Relaxed structures from a DFT study of these cases:
- rock-salt CaO with 4 Mg for Ca in 16 formula units; one quasi-random cell, stress-free
- rock-salt MgO; stress-free

They can include metastable forms, forms that only their symmetry keeps from distorting, and reference structures, such as a clean host or a free molecule. Many lattices were held, and may come from another functional. Learned potentials proposed many of the starting structures, and made any amorphous part.

A crystal, started in the rock salt structure (Ca3MgO4), relaxed in PBEsol with the lattice free:
{"group": "Cm", "cell": {"a": 9.325, "b": 13.111, "c": 8.051, "beta": 125.38}, "sites": [["Ca", "2a", 0.0056, 0.5, 0.2585], ["Ca", "2a", 0.0126, 0, 0.259], ["Ca", "4b", 0.0098, 0.2499, 0.2605], ["Ca", "4b", 0.1288, 0.3771, 0.997], ["Ca", "4b", 0.1319, 0.1227, 0.005], ["Ca", "4b", 0.2561, 0.2499, 0.7528], ["Ca", "4b", 0.3843, 0.3754, 0.5098], ["Mg", "2a", 0.2508, 0.5, 0.7486], ["Mg", "2a", 0.2678, 0, 0.7481], ["Mg", "4b", 0.3858, 0.1197, 0.5097], ["O", "2a", 0.2575, 0.5, 0.2557], ["O", "2a", 0.2672, 0, 0.2748], ["O", "2a", 0.4949, 0.5, 0.7545], ["O", "2a", 0.4972, 0, 0.7359], ["O", "4b", 0.0027, 0.2548, 0.7459], ["O", "4b", 0.1264, 0.3798, 0.5149], ["O", "4b", 0.1476, 0.1192, 0.5169], ["O", "4b", 0.2615, 0.2451, 0.2643], ["O", "4b", 0.3771, 0.1194, 0.9942], ["O", "4b", 0.3776, 0.379, 0.9975]]}

A crystal, started in the rock salt structure (Ca3MgO4), relaxed in r2SCAN+rVV10 with the lattice free:
{"group": "Cm", "cell": {"a": 9.342, "b": 13.119, "c": 8.061, "beta": 125.4}, "sites": [["Ca", "2a", 0.0054, 0.5, 0.2582], ["Ca", "2a", 0.0128, 0, 0.2589], ["Ca", "4b", 0.0101, 0.2499, 0.2609], ["Ca", "4b", 0.1291, 0.377, 0.9971], ["Ca", "4b", 0.1317, 0.1225, 0.0048], ["Ca", "4b", 0.2561, 0.2498, 0.7526], ["Ca", "4b", 0.3844, 0.3755, 0.5103], ["Mg", "2a", 0.2506, 0.5, 0.7479], ["Mg", "2a", 0.2713, 0, 0.7471], ["Mg", "4b", 0.3865, 0.1194, 0.5099], ["O", "2a", 0.2576, 0.5, 0.2559], ["O", "2a", 0.2681, 0, 0.2765], ["O", "2a", 0.4897, 0.5, 0.7544], ["O", "2a", 0.4968, 0, 0.7349], ["O", "4b", 0.0022, 0.2553, 0.745], ["O", "4b", 0.1254, 0.38, 0.5153], ["O", "4b", 0.1491, 0.1185, 0.5181], ["O", "4b", 0.2619, 0.2447, 0.2651], ["O", "4b", 0.3764, 0.1187, 0.9926], ["O", "4b", 0.3773, 0.379, 0.9974]]}

A crystal, started in the rock salt structure (Ca3MgO4), relaxed in LDA with the lattice free:
{"group": "Cm", "cell": {"a": 9.213, "b": 12.956, "c": 7.955, "beta": 125.38}, "sites": [["Ca", "2a", 0.0057, 0.5, 0.2586], ["Ca", "2a", 0.0125, 0, 0.2589], ["Ca", "4b", 0.0098, 0.2499, 0.2604], ["Ca", "4b", 0.1286, 0.3771, 0.9971], ["Ca", "4b", 0.132, 0.1228, 0.0051], ["Ca", "4b", 0.2561, 0.2499, 0.7528], ["Ca", "4b", 0.3842, 0.3754, 0.5096], ["Mg", "2a", 0.2502, 0.5, 0.749], ["Mg", "2a", 0.2666, 0, 0.7486], ["Mg", "4b", 0.3855, 0.1198, 0.5097], ["O", "2a", 0.2575, 0.5, 0.2557], ["O", "2a", 0.2673, 0, 0.275], ["O", "2a", 0.497, 0.5, 0.7545], ["O", "2a", 0.4973, 0, 0.7358], ["O", "4b", 0.0026, 0.255, 0.7457], ["O", "4b", 0.1267, 0.3799, 0.5152], ["O", "4b", 0.1477, 0.1193, 0.5167], ["O", "4b", 0.2616, 0.245, 0.2645], ["O", "4b", 0.3771, 0.1195, 0.9943], ["O", "4b", 0.3775, 0.3792, 0.997]]}
